Simulation summary

- Au [Fm-3m], Hf migration by the vacancy mechanism, on Au's site, paired with a vacancy of Au: RPBE on r2SCAN geometries (remark: the same calculation in r2SCAN missed its lab check on differences between solutes) activation energy of diffusion with equilibrium vacancies 1.59 eV, E_a for diffusion at constant c_v 1.31 eV
- free-standing α-Al2O3(10-10) slab (corundum, R-3c) with 12 cation layers, indexed with a = 4.8 Å, b = 4.8 Å, c = 13.0 Å, 2 × (O → 2 Cl) per 62 Å² surface cell on each side: PBEsol on r2SCAN+rVV10 geometries (remark: not checked against measurements) surface energy γ (mean of both faces, relative to the crystal and free HCl and H2O at 0 K) 1.43 J m⁻², energy of formation from bulk α-phase (corundum, R-3c), free HCl and free H2O at 0 K 229.2 meV per cation, substitution energy per O replaced with 2 Cl, relative to the clean slab, with HCl as reactant and H2O as by-product (negative if exothermic) -1.660 eV, absolute electrostatic potential energy difference between the vacuum regions on either side of the slab 0.00 eV
- layer of (100)-oriented o-Hf0.5Zr0.5O2 with an amorphous SiO2 underlayer, Zr atom (bonded to 6 O at 2.02 to 2.33 Å; 2.3 Å from the defect's centre; 1.5 Å into the orthorhombic Hf0.5Zr0.5O2 from the interface) at an O vacancy (charge 0; 0.4 Å into the orthorhombic Hf0.5Zr0.5O2 from the interface) in a stack: HSE06 (remark: one small model of the interface; the alloy is an ordered stand-in) ground-state IAO charge of Zr 1.54 e
- rearranged form of amorphous Si3N4 with F and NH, one impact of a neutral 50 eV Ar atom, incident at 75° from the normal, on a line that passes 0.80 Å from H 0.7 Å above the top and 1.53 Å from N at the top, slab at 0 K, depths below the host's highest atom, negative above it: r2SCAN molecular dynamics (remark: one trajectory, not a mean; a learned potential made the glass) projectile–nearest-atom separation at 0.8 fs 2.97 Å, projectile–nearest-atom separation at 5 fs 2.36 Å, projectile–nearest-atom separation at 9.2 fs 1.79 Å, projectile–nearest-atom separation at 13.5 fs 1.45 Å, projectile–nearest-atom separation at 18.2 fs 1.75 Å, projectile–nearest-atom separation at 22.9 fs 2.00 Å
- reaction H2* + O* → OH* + H* on Si-terminated Mo3Si(110) precovered with 14.8 Si per nm², surface cell area 1.35 nm²: rev-vdW-DF2 (remark: this method missed its lab check on clean surfaces' barriers; the surface itself rearranges; the layer has a lower arrangement that the search missed; the barrier may be too high, as the path starts above the reactants' lowest state; a lower path, on which other bonds change too, may exist) energy barrier measured from the isolated adsorbed reactants 2.00 eV, reverse activation energy relative to the separately adsorbed products 1.49 eV
- monoclinic hafnium oxide, substitutional Pd impurity at the Hf site, charge +1, spin 1/2, about C1 symmetry, nucleus: O with 1 Pd at 2.01 Å and 2 Hf at 2.32 to 2.33 Å, with the most spin: PBEsol on HSE06 geometries isotropic part of the ¹⁷O hyperfine tensor -22.5 MHz, uniaxial hyperfine constant b of the oxygen-17 nucleus (A∥ = a + 2b) -78.0 MHz, eQV_zz/h at the ¹⁷O nucleus -4.98 MHz, integrated spin magnetization in the atom's Voronoi volume 0.538 electrons
- (101)-oriented alpha-cristobalite SiO2 with a silanol number of 4.9 OH/nm2 (all single silanols), reaction O-H* + SiMe4 → O-SiMe3* + CH4 (first ligand exchange), 1.63 nm² supercell: transition-state theory on HSE06-D3(BJ)//r2SCAN+rVV10 (remark: r2SCAN+rVV10 missed its lab check on barriers) log10 of the barrier-crossing rate in s⁻¹ per vacant site from the gas phase at 100 °C and 1 Torr -18.7, log10 of the barrier-crossing rate in s⁻¹ per vacant site from the gas phase at 200 °C and 1 Torr -14.5, log10 of the barrier-crossing rate in s⁻¹ per vacant site from the gas phase at 300 °C and 1 Torr -11.8, log10 of the barrier-crossing rate in s⁻¹ per vacant site from the gas phase at 400 °C and 1 Torr -9.9, base-10 logarithm of the forward reaction rate constant (s⁻¹) from the adsorbed complex at 100 °C -14.1, base-10 logarithm of the forward reaction rate constant (s⁻¹) from the adsorbed complex at 200 °C -8.8
- N2H4 on GaN(0001), top Ga atoms three-quarters OH-terminated and one-quarter H2O-terminated, molecular adsorption, coverage 0.95 nm⁻²: r2SCAN+rVV10 (remark: the slab has an unscreened polarization field; the surface is metastable, as it has a lower form; at best metastable, as a reacted form is lower in r2SCAN+rVV10) sum of the net atomic Bader charges over the adsorbate 0.11 e, E_vac(after adsorption) − E_vac(before adsorption) -0.98 eV
- cubic ZrN (zirconium nitride) [#225], one O atom captured by the N monovacancy, O in 6-fold Zr coordination: r²SCAN d_min(O-Zr) 2.37 Å, distance from O to the nearest ideal N lattice site (vacant) 0.00 Å
- reaction SiHCl3* → SiHCl2* + Cl* on Si-terminated PtSi(011) (axes b < a < c) precovered with 3.8 PF3 per nm², surface cell area 1.58 nm²: optB88-vdW//rev-vdW-DF2 (remark: the same calculation in rev-vdW-DF2 missed its lab check on clean surfaces' barriers; the layer has a lower arrangement that the search missed; the barrier may be too high, as the path starts above the reactants' lowest state; the layer rearranges into a higher form than its reference, and a lower one may exist; the saddle is mainly another motion than the bond's breaking) activation energy (E_a) relative to the adsorbed reactant state 0.83 eV, transition-state energy relative to the gas-phase reactant 0.16 eV
- orthorhombic RhSi (rhodium silicide) [#62], free-standing (001) slab, 1.91 nm thick,, 24 atomic planes, both surfaces ending in Si 0.93 Å above the adjacent Rh plane as cut, current in the [010] direction at 300 K, from atomic-sphere projections: r²SCAN relative contribution of atomic layer 1 from the top (silicon) to the ballistic conductance 3.0 %, relative contribution of atomic layer 2 from the top (rhodium) to the ballistic conductance 6.7 %, relative contribution of atomic layer 3 from the top (rhodium) to the ballistic conductance 9.3 %, relative contribution of atomic layer 4 from the top (silicon) to the ballistic conductance 1.3 %, relative contribution of atomic layer 5 from the top (silicon) to the ballistic conductance 1.3 %, relative contribution of atomic layer 6 from the top (rhodium) to the ballistic conductance 6.5 %
- SiO2 on Si0.75Ge0.25(001) strained to Si, Ge atom (bonded to 4 Si at 2.39 to 2.53 Å; 2.3 Å from the defect's centre; 0.5 Å into the Si0.75Ge0.25 from the interface) at a Ge vacancy (charge 0; 2.1 Å into the Si0.75Ge0.25 from the interface) in a stack: HSE06 (remark: one small model of the interface; the alloy is an ordered stand-in) ground-state IAO charge of Ge -0.31 e
- 6-layer stack of BN in Ab Ca Ab Bc Ca Ab stacking, site order: bottom to top, uppercase = anion: LDA (remark: not checked against measurements) in-plane lattice parameter a constrained to the monolayer value 2.489 Å, electrostatic potential difference (vacuum above minus vacuum below) 443.1 mV, vertical 2D polarization (up is positive) 3.923 pC/m
- rhombohedral ZnInGaO4 (indium gallium zinc oxide) [#160], substitutional Ag impurity at the Ga site, ordered cell, neutral defect: PBEsol (remark: its small supercell probably lowers the symmetry) on-site force constant of Ag along the softest direction 12.8 eV/Å², intermediate principal value of the onsite force-constant tensor Φ_ii of the silver atom 12.8 eV/Å², on-site IFC of Ag (stiffest axis) 29.7 eV/Å²
- Ge(100)-2×1 with the dangling bond of every dimer atom saturated by one H, etch step (*Ge)2(*GeH)Ge• + HCl(g) → (*Ge)2(*GeH)GeCl + H(g) (the dangling bond taking Cl from HCl), 1.28 nm² surface cell: HSE06-D3(BJ)//r2SCAN+rVV10 (remark: its k-points omit Γ, so the gap may be too wide) theoretical energy gap E_g of the thin slab with its surface states prior to the reaction 1.09 eV, HOMO level of the slab before the etch step (E_vac = 0) -5.11 eV, slab conduction band minimum (CBM) including surface states, relative to vacuum, before reaction -4.02 eV, theoretical thin-slab band gap including surface states at the transition state 1.75 eV, theoretical band gap E_g of the thin slab after reaction (surface states included, any gas-phase product removed) 1.75 eV, highest occupied energy level of the slab relative to vacuum after the reaction step and removal of any gaseous product -5.42 eV
- uncovered (110) surface of SnO2 with the rutile structure, ordered monolayer of the thiol C10H5F17S (R-SH → RS* + H*, R = 1H,1H,2H,2H-perfluorodecyl, H* on a surface anion): optB88-vdW on rev-vdW-DF2 geometries (remark: this kind of calculation missed its lab check; sensitive to the slab's thickness) grafting density σ with minimum energy per molecule (σ = 1.86, 2.33 or 3.11) 1.86 molecules/nm²
- amorphous GeSe2, reaction Se-Se + H2 → Se-H + H-Se of one molecule with one Se-Se bond, at one 2.35 Å bond picked as typical, with the attacked Se bonded to 1 Se and 1 Ge, and the leaving Se to 1 Se and 1 Ge at an angle of 94° to the bond, in the product: r2SCAN+rVV10 (remark: a learned potential made the glass) Se(attacked)–Se(leaving) distance 3.54 Å, distance between the attacked Se and the attacking H of the molecule 1.48 Å, H–H separation between the attacking and transferring atoms of the molecule 4.49 Å, distance between the leaving-group selenium and the transferring hydrogen 1.48 Å
- the reaction HI* → H* + I* on Ir(111) precovered with 2.9 CH2CHCH2 per nm², 1.03 nm² cell: rev-vdW-DF2 (remark: this method missed its lab check on clean surfaces' barriers; an adsorbed state may be short-lived; no saddle, as the path falls straight to the products) ΔE_max of the proposed path vs. adsorbed reactant 0.01 eV
- amorphous In-Ga-Zn oxide (In:Ga:Zn = 5:1:3), O atom (of a hydroxyl; neighbours In at 2.18 Å (which has 5 O), In at 2.20 Å (6 O), Zn at 2.38 Å (5 O); H at 0.998 Å; 1.0 Å from the defect) at interstitial H (charge +1; as a hydroxyl; nearest metals Zn at 2.4 Å, Ga at 2.4 Å, In at 2.4 Å, In at 2.5 Å and Zn at 2.6 Å): r2SCAN with half a core hole (remark: such values missed their lab check; a learned potential made the glass) oxygen K-edge absorption threshold shift ΔE relative to the same atom in the absence of the defect 1.99 eV, O K-edge absorption centroid shift relative to the same atom without the defect 1.36 eV
- a-WO3, reaction W-O + HF → W-F + H-O of one molecule with one W-O bond, bond with min. E_TS among those tested: rev-vdW-DF2 on r2SCAN+rVV10 geometries (remark: barely checked against measurements; a learned potential made the glass; its cells are open ones, with large voids; probably about 0.2 eV too low, to judge by coupled cluster on molecules; the search is unsure in glasses with a metal; the molecule may have easier ways to react; the attacked bond doesn't fully break; a higher saddle may lie on the way) barrier height from the molecule's lowest-energy configuration adjacent to the bond 0.05 eV
- joint HF–H3PO4 attack on the Si-O bond of Si(OH)F2-OH in water, explicit solvation by 3 extra waters, 1 molar etchant in preassociated form, associative channel: ωB97M-V/SMD//B3LYP-D4 (remark: this method missed its lab check) ΔG(separated reactants → reactant complex) at 25 °C 28.2 kJ/mol, relative Gibbs energy of TS1 (Si-F formation, 25 °C, separated reactants taken as zero) 32.6 kJ/mol, G(first intermediate, adduct) − G(separated reactants) at 25 °C 4.4 kJ/mol, ΔG‡(TS2, H transfer) measured from the separated reactants at 25 °C 14.6 kJ/mol, relative Gibbs energy of the adduct INT2 (25 °C, separated reactants as zero) 12.6 kJ/mol, ΔG of the product complex vs. separated reactants (25 °C) 10.4 kJ/mol
- hydroxylated (0001) surface of hexagonal La2O3 with 10.0 OH groups per nm², C atom (in C4H13HfN2O; bonded to 3 H and N; one of 4 alike) of the adsorbed product of the step O-Hf(NMe2)3* + H2O → O-Hf(NMe2)2(OH)* + HNMe2 (earlier: Hf(NMe2)4 binds at O-H and loses NMe2 as HNMe2), at a coverage of 0.83/nm²: PBEsol ΔSCF on r2SCAN+rVV10 geometries (remark: not checked against measurements; one of several forms of this termination; the surface is metastable, as it has a lower form; the product may have lower forms; a little less sure, as it converged slowly) core-level shift of C 1s, referenced to C bonded to 3 H and N in isolated Hf(NMe2)4, mean of 8 such atoms -2.00 eV
- aqueous ligand substitution [As(H2PO4)(OH)2] + H3PO4 → [As(H2PO4)2(OH)] + H2O, ligand, in any protonation state: phosphate: r2SCAN-D4/SMD//B3LYP-D4 with no outer waters (remark: not checked against measurements, and ωB97M-V/SMD's mean absolute error on binding constants is 9.3 log units) logarithmic equilibrium constant log K at 25 °C 0.1
- cubic TaC (tantalum carbide) [#225], In solute, Δμ_i ≤ 0 and vacancy E_f ≥ 0 as the only bounds on the rich limits, no limits from other compounds: r²SCAN (remark: not checked against measurements) activation energy for interstitial diffusion at equilibrium under Ta-rich conditions, referenced to the most stable site 12.00 eV, activation energy for interstitial diffusion at equilibrium under C-rich conditions, referenced to the most stable site 12.63 eV
- Lu-doped tetragonal (P42/nmc) HfO2 with Lu on 6.25% of cation sites and compensating vacancies on 1.56% of O sites, in-plane lattice fixed to the polar phase's (111) plane at +2% biaxial strain, most stable orientation of this phase, one Hf30Lu2O63 special quasirandom structure: r2SCAN+rVV10 (remark: the tetragonal cell is distorted, and is tetragonal only on average) mean Born charge of lutetium 3.89 e, mean Born charge of hafnium 5.17 e, mean Born charge of oxygen -2.58 e
- reaction HfCpCl3(g) + Si2H6(g) → HfSi(s) + cyclo[CH(SiH3)CHCHCHCH](g) + 3 HCl(g): optB88-vdW//rev-vdW-DF2 (remark: this method missed its lab check, putting depositions too far uphill) reaction energy from total electronic energies 4.01 eV, ΔG_rxn (200 °C, each gas at 1 bar) 2.84 eV, ΔG_rxn (300 °C, each gas at 1 bar) 2.61 eV, ΔG_rxn (400 °C, each gas at 1 bar) 2.38 eV
- S at the coincidence interface of Mo(110) with Ti(0001), most stable interstitial site, one solute atom per 1.05 nm², matched at 15:14 surface cells, rotated by 0.4°, Ti strained by 1.4% and -0.6%: r²SCAN (remark: not checked against measurements; an idealized interface, with no sites tried inside the Ti; the partner has distorted; a lower, rearranged form isn't counted) segregation energy relative to a substitutional site in bulk Mo (negative = favorable segregation) -3.81 eV
- non-crystalline In–Ga–Zn oxide with [In]:[Ga]:[Zn] = 1:4:1, O atom (bonded to 3 Ga at 1.80 to 2.03 Å), pristine structure from quench run 6: r²SCAN (remark: such values missed their lab check; a learned potential made the glass) nuclear quadrupole coupling constant C_Q of ¹⁷O 4.88 MHz, asymmetry η_Q of the quadrupole coupling tensor 0.46
- cubic Al3GaP4 [#215], Si interstitial, ordered alloy: HSE06 (remark: the guest may have taken a host atom's site) nearest-neighbor Si-P distance (charge state +4) 2.25 Å
- trigonal Ta2N (ditantalum nitride) [#162], vanadium interstitial: r²SCAN Bader charge on V 0.20 e, atomic magnetic moment of vanadium 0 Bohr magnetons, V_rel 19.4 Å^3, d_min(V-N) 1.95 Å, d_min(V-Ta) 2.15 Å
- non-crystalline In–Ga–Zn oxide with [In]:[Ga]:[Zn] = 3:2:1, O atom (neighbours Ga at 1.84 Å (which has 4 O), In at 2.11 Å (6 O), In at 2.14 Å (5 O); 2.73 Å from the defect) at an O vacancy (charge 0; the missing O was bonded to 1 In and 2 Ga; nearest metals In at 1.7 Å, Ga at 1.8 Å, Ga at 2.6 Å, Ga at 3.1 Å and In at 3.8 Å), convolved with a 1 eV broadening function, energies calibrated on the observed peak of ZnO: r2SCAN with a full core hole (remark: such values missed their lab check; a learned potential made the glass) O K-edge absorption threshold (taken at a cross-section of 0.25 Mb) 531.72 eV, O K-edge XAS centroid (528–548 eV) 538.47 eV, X-ray absorption peak energy E_p (O K edge, 1st of 4 peaks) 533.4 eV, O K-edge NEXAFS peak energy (2nd peak out of 4) 535.6 eV, energy of the 3rd of 4 absorption maxima at the oxygen K edge 540.8 eV, photon energy of the 4th of 4 absorption maxima at the oxygen K edge 543.2 eV
- unsupported 6-cation-layer (001) slab cleaved from ferroelectric o-ZrO2 (Pca21), polar c axis, 27 Å² surface cell with 1 H2O adsorbed per face and 1 H⁺ moved from the P+ face to the P− face: PBEsol on r2SCAN+rVV10 geometries (remark: not checked against measurements; rough, as the bare film leaves this phase) ΔE_ads per cell for H2O on the clean film (negative for exothermic adsorption) -2.468 eV